First-principles data

Formula & Symmetry & Case & Functional & Remark & Result \\
\hline
Q³ α-cristobalite SiO$_2$(101) surface (4.9 SiOH nm⁻²) & - & band of the antisymmetric Ga-C stretch of CH3 bonded to Ga (2 modes per cell) at the reacting site after the step Hf-O-H* + GaMe3 → Hf-O-GaMe2* + CH4 (earlier: HfCl4 binds at O-H and loses Cl as HCl, then H2O replaces the grafted group's Cl with OH, releasing HCl (three times)), 1.6 nm² cell & r2SCAN+rVV10 & such values missed their lab check in r2SCAN+rVV10; the product may have lower forms; less sure, as it couples to atoms that were held & lowest harmonic frequency in the band 605 cm⁻¹; maximum harmonic wavenumber among the band's modes 609 cm⁻¹ \\
GaAs & F-43m & interstitial O at the Ga core of the 90° Shockley partial, Burgers vector 1/6⟨112⟩, line along ⟨110⟩, glide plane (111), core structure: glide set, with the double-period reconstruction, one defect per 16.0 Å of line & r2SCAN meta-GGA & this method missed its lab check in Si; includes the potential of a charged line, which depends on the cell & defect–dislocation interaction energy, attraction counted as positive, Fermi energy 0.21 eV above the valence band edge 2.03 eV; defect–dislocation interaction energy, attraction counted as positive, Fermi energy 0.82 eV above the valence band edge 1.41 eV \\
(100)-oriented silicon with 13.5 × 10¹⁴ fluorine atoms/cm² added to its bare p(2×2) asymmetric-dimer surface & - & one impact of a neutral 25 eV He atom, incident along the normal, on a line that passes 0.72 Å from F 1.0 Å above the top and 1.81 Å from Si 0.2 Å below the top, slab at 0 K, depths below the host's highest atom, negative above it & r2SCAN molecular dynamics & one trajectory, not a mean & distance from the impinging particle to its closest neighbor after 0.4 fs of simulation time 2.81 Å; distance from the impinging particle to its closest neighbor after 2.2 fs of simulation time 2.19 Å; distance from the impinging particle to its closest neighbor after 4.1 fs of simulation time 1.60 Å; distance from the impinging particle to its closest neighbor after 6 fs of simulation time 1.11 Å; distance from the impinging particle to its closest neighbor after 8.6 fs of simulation time 1.17 Å; distance from the impinging particle to its closest neighbor after 10.8 fs of simulation time 1.74 Å \\
wurtzite-structure AlN with 8.33% of its cation sites occupied by Fe & - & stress-free, one quasi-random Al44Fe4N48 cell & HSE06 hybrid DFT & - & static dielectric constant in the c-plane, strain-clamped 8.13; ε$_{33}$^S (static) 9.65 \\